{"compound": "Fe4CoPt5", "space_group": "P4/mmm", "system": "-2.25% uniaxial strain along [100]", "method": "PBEsol", "volume [Å^3/atom]": 13.2}
{"compound": "Ga2AlN3", "space_group": "Cm", "system": "+3% biaxial strain in the (100) plane", "method": "MACE-MPA-0 (machine-learned potential)", "strain energy per atom [meV/atom]": 19.92, "mean in-plane normal stress in the tension-positive convention [GPa]": 9.254}
{"compound": "CdAgPO4", "space_group": "Cmcm", "system": "-0.5% biaxial strain in the (001) plane", "method": "HSE06@PBE", "calculated smallest valence-to-conduction band gap at the same k-point [eV]": 3.624}
{"compound": "GeSi2N4", "space_group": "P21/m", "method": "mBJ", "calculated smallest valence-to-conduction band gap at the same k-point [eV]": 5.292}
{"compound": "AlB3N4", "space_group": "C2/m", "system": "at 4 GPa", "method": "r2SCAN+D3(BJ)", "maximum distance from B to its first-shell neighbors [angstrom]": 1.515, "change in cell volume [%]": -9.326}
{"compound": "Ge3Si", "space_group": "P-4m2", "method": "HSEsol", "calculated smallest valence-to-conduction band gap at the same k-point [eV]": 1.081}
{"compound": "SrHgCl3", "space_group": "R3c", "method": "PET-MAD-S 1.6 (machine-learned potential)", "volume [Å^3/atom]": 31.5}
{"compound": "GeZrN2", "space_group": "R-3m", "method": "PBE", "length of lattice vector a [angstrom]": 3.274, "c-axis length [angstrom]": 16.93, "ρ [g/cm3]": 6.082, "avg. NN distance rNN [angstrom]": 2.301}